Calculated properties

Within HSE06@PBE, the (100) facet of HfO2 (Pca2_1) (13.2 Å thick film) is found to have an electron affinity of 2.34 eV. Experiment gives HfO2 (phase not stated) an electron affinity of 2.7 eV.

The (11-20) surface of wurtzite GaSb (P63mc) (6.6 Å film) was studied in revPBE, where its electron affinity equals 4.24 eV. Experiment gives GaSb (F-43m) an electron affinity of 4.06 eV (approximate value).

The (010) facet of NaLiAl2O4 (C2/m) (7.1 Å thick film) was studied in PBEsol, where its electron affinity equals 2.17 eV.

Within LDA, the (100) facet of Li2AgAlN2 (Pmn2_1) (9.7 Å thick film) (remark: doubtful: the cells may differ in a second way, such as a distortion that only some of them made, so their differences needn't come from the stated change) is found to have an electron affinity of 2.01 eV.

Within LDA, the (10-10) facet of ZnO (5.7 Å thick film) is found to have an electron affinity of 4.99 eV. In experiments on it, the electron affinity is 4.6 eV (single crystal, (10-10) face, sputtered and annealed, extrapolated to time zero after annealing, ARUPS).

Within HSE06@PBE, a sheet of HfSeS (P3m1) (1 layer) is found to have an electron affinity of 4.62 eV.

A sheet of BN was studied in LDA, where its electron affinity equals 1.48 eV.

The (110) facet of rock-salt TlBr (9.3 Å thick film) was studied in HSE06@PBE, where its electron affinity equals 2.51 eV.

Within optB88-vdW, the (11-20) facet of CSi3 (P3m1) (6.8 Å thick film) is found to have an electron affinity of 4.54 eV.

The (11-20) surface of In2Ga3PAs4 (R3m) (4.1 Å film) was studied in r2SCAN, where its electron affinity equals 3.55 eV.

A (100) slab of BaHCl (≈9 Å thick, Ba → Ca substitution at the outermost Ba sites) was studied in LAK, where its electron affinity equals 1.83 eV.

Within LDA, the (11-20) facet of MgSiN2 (R-3m) (8.5 Å thick film) is found to have an electron affinity of 2.51 eV.

The (11-20) surface of wurtzite InSb (P63mc) (7.0 Å film) was studied in LDA, where its electron affinity equals 4.28 eV. When InSb (zincblende, F-43m) is measured, the electron affinity is 4.59 eV (298 K).

A sheet of WSeTe (P63mc) (2 layers) was studied in HSE06@PBE (remark: doubtful), where its electron affinity equals 4.15 eV.

Within HSE06@PBE, the (001) facet of HfOS (P2_13) (11.3 Å thick film) is found to have an electron affinity of 2.43 eV.

A two-dimensional crystal of AsSbSeTe2 (R3m) (thickness of 2 layers) was studied in PBE+D3(BJ), where its electron affinity equals 4.20 eV.

The (010) facet of SnGe4Se2Te3 (Cm) (8.2 Å thick film) was studied in PBEsol, where its electron affinity equals 4.14 eV.

The (100) facet of Zn2CdO3 (Cmc2_1) (15.4 Å thick film) was studied in PBE, where its electron affinity equals 5.54 eV.

Within PBEsol, the (100) facet of Mg4CdS5 (I-4m2) (4.0 Å thick film) is found to have an electron affinity of 3.36 eV.

The (100) facet of Ga2AlNAs2 (Imm2) (3.7 Å thick film) was studied in PBEsol, where its electron affinity equals 4.45 eV.

The (101) surface of Bi2O2Se (I4/mmm) (7.4 Å film) was studied in PBE+D3(BJ), where its electron affinity equals 2.91 eV.

Within HSE06@PBE, the (110) surface of orthorhombic tridymite (SiO2) (C2221) (4.4 Å film) is found to have an electron affinity of 2.50 eV. Measurements on SiO2 (amorphous) find an electron affinity of 0.9 eV (298 K).

The (100) facet of SnGeSi (Imm2) (H-capped slab of thickness 4.1 Å) was studied in PBE, where its electron affinity equals 3.05 eV.

The (111) surface of PbF2 (Fm-3m) (10.4 Å film) was studied in HSE06@PBE, where its electron affinity equals 2.26 eV.